GGA-PBEsol run on YZnAsO (No. 166), neutral v_Y, 32-atom cell (remark: doubtful) finished: net magnetic moment of the simulation cell (spin only) = 0.187 Bohr magnetons, maximum spin magnetic moment on a single atom = 0.013 Bohr magnetons